DFT results

| Formula | Space group | System | Functional | Result |
|---|---|---|---|---|
| delta′-NbN | P63/mmc | +1.6% biaxial strain in the (0001) plane | GGA-PBEsol | density of states within about 0.2 eV of the Fermi energy 0.223 states/eV per atom; average Fermi velocity 4.865 10⁵ m/s; E(ε) − E(0) 12.20 meV atom⁻¹; half-trace of the in-plane stress tensor (compression negative) 11.24 GPa |
| Pt2Pd3Ge2Si3 | P3m1, No. 156 | at 5 GPa | GGA-PBEsol | density of states within about 0.2 eV of the Fermi energy 0.393 states/eV per atom |